r2SCAN meta-GGA predicts that Mg$_{2}$VRh$_{3}$ [Cmmm, orthorhombic] has a shortest V–Rh bond length of 2.55 Å and a shortest Mg–Rh bond length of 2.61 Å.

r2SCAN+rVV10 predicts that C8H5F3OS [P21/c] has a shortest C–H bond length of 1.08 Å, a shortest C–O bond length of 1.21 Å, a shortest C–F bond length of 1.33 Å, a NN C–C separation of 1.39 Å and a shortest C–S bond length of 1.75 Å.

r2SCAN+U gives PbFeZr(PO$_{4}$)$_{3}$ [R3c, rhombohedral] a shortest P–O bond length of 1.53 Å, a shortest Fe–O bond length of 1.94 Å, a shortest Zr–O bond length of 2.06 Å and a shortest Pb–O bond length of 2.36 Å.

r2SCAN meta-GGA predicts that VGaSn [Pnma, orthorhombic] has a NN Ga–Ga separation of 2.55 Å, a shortest V–Ga bond length of 2.60 Å and a shortest V–Sn bond length of 2.83 Å.

r2SCAN meta-GGA predicts that Sc$_{6}$Ir$_{2}$O [P2$_{1}$/c, monoclinic] has a shortest Sc–O bond length of 2.19 Å and a shortest Sc–Ir bond length of 2.60 Å.

r2SCAN+rVV10 predicts that Ba$_{2}$SrTe$_{2}$ [P4/mbm, tetragonal] has a shortest Sr–Te bond length of 3.44 Å and a shortest Ba–Te bond length of 3.46 Å.

r2SCAN meta-GGA predicts that Ta$_{3}$V$_{8}$Al [R3m, rhombohedral] has a NN V–V separation of 2.46 Å, a shortest Ta–V bond length of 2.91 Å and a shortest V–Al bond length of 2.92 Å.

r2SCAN meta-GGA gives ordered Rb$_{0.25}$Na$_{0.75}$PaO$_{3}$ [Im$\bar{3}$, cubic] a shortest Pa–O bond length of 2.19 Å, a shortest Na–O bond length of 2.43 Å and a shortest Rb–O bond length of 3.01 Å.

r2SCAN meta-GGA gives Sr$_{2}$PdPt$_{3}$Ge$_{4}$ [P$\bar{4}$m2, tetragonal] a shortest Pt–Ge bond length of 2.53 Å, a shortest Pd–Ge bond length of 2.54 Å and a shortest Sr–Ge bond length of 3.32 Å.

r2SCAN meta-GGA gives Bi$_{4}$(BO$_{3}$)$_{4}$(O$_{2}$) [P$\bar{1}$, triclinic] a NN O–O separation of 1.20 Å, a shortest B–O bond length of 1.36 Å and a shortest Bi–O bond length of 2.12 Å.

r2SCAN+rVV10 predicts that C$_{12}$H$_{8}$Br$_{2}$S [Pc, monoclinic] has a shortest C–H bond length of 1.08 Å, a NN C–C separation of 1.35 Å, a shortest C–S bond length of 1.72 Å and a shortest C–Br bond length of 1.87 Å.

r2SCAN+rVV10 gives RbBaAg2Te4 [I4mm] a shortest Ag–Te bond length of 2.82 Å, a NN Te–Te separation of 3.21 Å, a shortest Ba–Te bond length of 3.46 Å and a shortest Rb–Te bond length of 3.61 Å.

r2SCAN+rVV10 predicts that MgZr$_{4}$Te$_{8}$ [C2/m, monoclinic] has a shortest Zr–Te bond length of 2.88 Å and a shortest Mg–Te bond length of 2.89 Å.

r2SCAN meta-GGA gives Ba$_{2}$AuZn$_{6}$Ga [C2/m, monoclinic] a shortest Au–Zn bond length of 2.53 Å, a NN Zn–Zn separation of 2.55 Å, a shortest Zn–Ga bond length of 2.56 Å and a shortest Ba–Zn bond length of 3.45 Å.

r2SCAN meta-GGA gives SrMgGa [C2/m, monoclinic] a NN Ga–Ga separation of 2.64 Å, a shortest Mg–Ga bond length of 2.84 Å and a shortest Sr–Ga bond length of 3.36 Å.

r2SCAN+rVV10 gives Zr$_{6}$BI$_{12}$ [R$\bar{3}$, rhombohedral] a shortest Zr–B bond length of 2.33 Å and a shortest Zr–I bond length of 2.88 Å.